Calculated properties

compound; case; theory; binding energy per unit area between the two layers [J/m²]
WSSe; two-dimensional (2D) nanosheet, parallel-stacked bilayer with S in the hollow position; PBE+D3(BJ); 0.534
MoTe2; two-dimensional (2D) nanosheet, parallel bilayer, Te-on-Te stacking; rev-vdW-DF2; 0.204
ZrAsBr; two-dimensional (2D) nanosheet, bilayer, 0° twist, As atop Br; PBE+D3(BJ); 0.260
MoS2; two-dimensional (2D) nanosheet, parallel-stacked bilayer with S in the hollow position; LDA; 0.377
Bi2Te2S; sheet, two layers, turned 180°, Te over Te; PET-MAD-S 1.6+D3(BJ) (machine-learned potential); 0.185
GaSe; sheet, two layers, parallel, Se over Ga; PBE+D3(BJ); 0.294
WS2; two-dimensional (2D) nanosheet, bilayer, 0° twist, S atop W; LDA; 0.196
NiClBr; sheet, two layers, turned 180°, Cl over Br; MACE-MPA-0+D3(BJ) (machine-learned potential); 0.177